Q: What does r2SCAN+rVV10 give for monoclinic niobium palladium telluride NbPd2Te3 [P2_1/m, No. 11]?
A: The volume-normalized absorption cross section of a small nanosphere in water (400–700 nm) is 12 μm²/μm³ and the volume-normalized absorption cross section of a small nanosphere in water (700–1350 nm) is 5.2 μm²/μm³.

Task: estimate the r2SCAN meta-GGA result for orthorhombic intermetallic Y4Au3Al [Pmm2, No. 25].
Answer: volume-normalized absorption cross section of a small nanosphere in water (400–700 nm) 31 μm²/μm³ and volume-normalized absorption cross section of a small nanosphere in water (700–1350 nm) 5.6 μm²/μm³

Q: What does r2SCAN meta-GGA give for rhombohedral intermetallic Ca2Ag17 [R-3m, No. 166]?
A: The volume-normalized absorption cross section of a small nanosphere in water (400–700 nm) is 57 μm²/μm³ and the volume-normalized absorption cross section of a small nanosphere in water (700–1350 nm) is 1.3 μm²/μm³.

Task: estimate the r2SCAN meta-GGA result for tetragonal intermetallic LaNiZn2Ga [P4/mmm, No. 123].
Answer: volume-normalized absorption cross section of a small nanosphere in water (400–700 nm) 15 μm²/μm³ and volume-normalized absorption cross section of a small nanosphere in water (700–1350 nm) 4.5 μm²/μm³

Q: What does r2SCAN meta-GGA give for tetragonal intermetallic TiPdPt6 [P4/mmm, No. 123]?
A: The volume-normalized absorption cross section of a small nanosphere in water (400–700 nm) is 8.1 μm²/μm³ and the volume-normalized absorption cross section of a small nanosphere in water (700–1350 nm) is 3.2 μm²/μm³.

Task: estimate the r2SCAN meta-GGA result for hexagonal intermetallic YHfPd4Al2 [P-6m2, No. 187].
Answer: volume-normalized absorption cross section of a small nanosphere in water (400–700 nm) 21 μm²/μm³ and volume-normalized absorption cross section of a small nanosphere in water (700–1350 nm) 6.0 μm²/μm³

Task: estimate the r2SCAN meta-GGA result for tetragonal intermetallic RhPd2Be3 [P4/mmm, No. 123].
Answer: volume-normalized absorption cross section of a small nanosphere in water (400–700 nm) 17 μm²/μm³ and volume-normalized absorption cross section of a small nanosphere in water (700–1350 nm) 6.1 μm²/μm³

Q: What does r2SCAN meta-GGA give for tetragonal intermetallic Zr3TiRh4 [P4/mmm, No. 123]?
A: The volume-normalized absorption cross section of a small nanosphere in water (400–700 nm) is 15 μm²/μm³ and the volume-normalized absorption cross section of a small nanosphere in water (700–1350 nm) is 5.6 μm²/μm³.

Q: What does r2SCAN meta-GGA give for cubic Sc3SiC [Pm-3m, No. 221]?
A: The volume-normalized absorption cross section of a small nanosphere in water (400–700 nm) is 12 μm²/μm³ and the volume-normalized absorption cross section of a small nanosphere in water (700–1350 nm) is 3.6 μm²/μm³.

Q: What does r2SCAN meta-GGA give for Y6FeAl2 [P-62m]?
A: The volume-normalized absorption cross section of a small nanosphere in water (400–700 nm) is 21 μm²/μm³ and the volume-normalized absorption cross section of a small nanosphere in water (700–1350 nm) is 7.0 μm²/μm³.

Task: estimate the r2SCAN meta-GGA result for orthorhombic intermetallic Mg6In5Ga [Cmmm, No. 65].
Answer: volume-normalized absorption cross section of a small nanosphere in water (400–700 nm) 6.1 μm²/μm³ and volume-normalized absorption cross section of a small nanosphere in water (700–1350 nm) 3.0 μm²/μm³

Q: What does r2SCAN meta-GGA give for YAgZnIn [F-43m]?
A: The volume-normalized absorption cross section of a small nanosphere in water (400–700 nm) is 15 μm²/μm³ and the volume-normalized absorption cross section of a small nanosphere in water (700–1350 nm) is 4.7 μm²/μm³.

Task: estimate the r2SCAN meta-GGA result for MoNiP2 [P63/mmc].
Answer: volume-normalized absorption cross section of a small nanosphere in water (400–700 nm) 11 μm²/μm³ and volume-normalized absorption cross section of a small nanosphere in water (700–1350 nm) 5.0 μm²/μm³

Task: estimate the r2SCAN meta-GGA result for tetragonal intermetallic Zr6RuPt [I4/mmm, No. 139].
Answer: volume-normalized absorption cross section of a small nanosphere in water (400–700 nm) 14 μm²/μm³ and volume-normalized absorption cross section of a small nanosphere in water (700–1350 nm) 4.3 μm²/μm³

Task: estimate the r2SCAN+rVV10 result for monoclinic AsTe2 [C2/m, No. 12].
Answer: volume-normalized absorption cross section of a small nanosphere in water (400–700 nm) 8.9 μm²/μm³ and volume-normalized absorption cross section of a small nanosphere in water (700–1350 nm) 3.7 μm²/μm³

Task: estimate the r2SCAN meta-GGA result for ScAu2Zn2Ga [P-3m1].
Answer: volume-normalized absorption cross section of a small nanosphere in water (400–700 nm) 17 μm²/μm³ and volume-normalized absorption cross section of a small nanosphere in water (700–1350 nm) 3.2 μm²/μm³